Within DFT (LDA), tetragonal FeAlSn (I4mm, No. 107) is found to have an average DOS within approximately ±0.2 eV of the Fermi level of 0.396 states/eV per atom, a mean magnitude of the group velocity on the Fermi surface of 3.492 10⁵ m/s, a spin polarisation in the vicinity of the Fermi level of -3.06 %, a largest local magnetic moment (spin contribution) of 1.006 μB, a MAE per atom (> 0 for easy axis) of 0.017 meV/atom and a K_MCA (> 0 for an easy axis) of 0.187 MJ/m³. Within BEEF-vdW, tetragonal V₅Te₄ (I4/m, No. 87) (at 3 GPa) (remark: doubtful) is found to have an average DOS within approximately ±0.2 eV of the Fermi level of 0.927 states/eV per atom, a spin polarisation in the vicinity of the Fermi level of 25.57 % and a largest local magnetic moment (spin contribution) of 1.062 μB.